Simulation summary

compound	case	theory	remark	result
Al at the coincidence boundary between Ru (0001) and WC-prototype TaN (0001) terminated by N	solute coverage 1 atom per 1.01 nm², 16:13 coincidence cell, 13.9° rotation, TaN strained 2.2% and 2.2%	r²SCAN	not checked against measurements; an idealized interface, with no sites tried inside the TaN; the fracture surfaces are metastable	E_seg^FS, solute from a bulk substitutional site in Ru to the TaN fracture surface (negative = binding) -1.24 eV
hcp Ru (11-22)[1-100] symmetric tilt grain boundary containing V	Γ = 1/0.95 atoms/nm²	r²SCAN	not checked against measurements; the host has moments that may be an artifact	surface binding energy of the solute relative to a substitutional site in bulk Ru, negative for binding, at the most stable site on either fracture surface -0.44 eV